Q: What does r2SCAN+rVV10 give for a gain peak (mostly the Ge-H stretch of GeH bonded to two Ge) in the infrared difference spectrum (after less before, reacting groups only, field normal to the surface, 20 cm-1 line width) of the step GeH3* → GeH* + H2(g) (at two bonded surface atoms (Ge-GeH3 and Ge-H)) on Si(110) with adsorbed H covering the rest of the surface (simulation cell of 1.3 nm²) (remark: not checked against measurements; the product may have lower forms)?
A: The IR intensity increase ΔI per cell, as one line of the same peak height is 1.3 km/mol.

Q: What does DD-PBE0 on HSE06 geometries give for a Tc-for-Ge substitution in rutile germanium dioxide (charge 0, spin 3/2, about D2h symmetry, nucleus: Tc with 6 O at 1.97 to 1.98 Å, part of the defect and with the most spin) (remark: not checked against measurements)?
A: The eQV_zz/h for the technetium-99 nucleus is -16.1 MHz.

Q: What does HSE give for the Sn-K pair (Sn_Si–K_i) in alpha-quartz silica (P3_221, #154) (most favourable atomic arrangement for each defect charge) (remark: depends on the cell's size; not checked against measurements)?
A: The ΔEf (q = +1, EF = E_VBM) at a hydrostatic volume change ΔV/V0 = -1.5% is 124 meV, the ΔEf (q = +1, EF = E_VBM) at a hydrostatic volume change ΔV/V0 = +1.5% is -109 meV, the strain-induced shift in formation energy under -2% in-plane biaxial strain on (001), q = +1, EF = E_VBM is 331 meV, the strain-induced shift in formation energy under +2% in-plane biaxial strain on (001), q = +1, EF = E_VBM is -264 meV, the change in defect formation energy at -1% strain under uniaxial stress along [100] for charge state +1, most favorable orientation, Fermi level at the VBM is 29 meV and the change in defect formation energy at +1% strain under uniaxial stress along [100] for charge state +1, most favorable orientation, Fermi level at the VBM is -87 meV.

Q: What does r²SCAN give for an O atom (bonded to 3 Ga at 1.86 to 2.12 Å) in amorphous Ga-Zn oxide (Ga:Zn = 5:1) (defect-free, quenched sample 8) (remark: such values missed their lab check; a learned potential made the glass)?
A: The ¹⁷O quadrupolar coupling constant C_Q is 5.99 MHz and the electric-field-gradient (EFG) asymmetry η is 0.66.